- hexagonal La2O3, nickel atom occupying a lanthanum lattice site (Ni_La), N↑ − N↓ equivalent to 6 μB at q = +3 and 5 μB at q = +2: HSE06 (remark: the same atoms are lower as another defect; the spin is unsure; the host also self-traps holes; from an extrapolated curve; such barriers missed their lab check, and real ones can be far lower) classical capture barrier from the configuration-coordinate curves (hole capture at charge +2) 0.06 eV, Marcus capture barrier (hole capture at charge +2) 0.07 eV
- monoclinic HfO2, barium–hydrogen complex (Ba_Hf–H_i), N↑ − N↓ equivalent to 0 μB at q = +1 and 1 μB at q = 0: HISS (remark: a lower electronic state was found; one charge is never the lowest (negative U); the carrier changes its orbital on the way; the host also self-traps holes; such barriers missed their lab check, and real ones can be far lower) classical capture barrier from the configuration-coordinate curves (hole capture at charge 0) 0.11 eV, Marcus capture barrier (hole capture at charge 0) 0.16 eV